Calculated properties

LAK on r2SCAN geometries run on glassy InGaZnO₄, Zn atom (neighbours O at 1.96, 1.96 and 1.99 Å; H at 1.60 Å; nearest metal Ga at 2.91 Å; 1.6 Å from the defect) at an O vacancy holding two H (charge 0; as two H on metals; the missing O was bonded to 3 In and 1 Zn; nearest metals Zn at 1.9 Å, In at 2.2 Å, In at 2.2 Å, In at 2.3 Å and Zn at 3.0 Å) (remark: such values missed their lab check; a learned potential made the glass) finished: quadrupole coupling C_Q of ⁶⁷Zn = -13.0 MHz, field-gradient asymmetry η = 0.59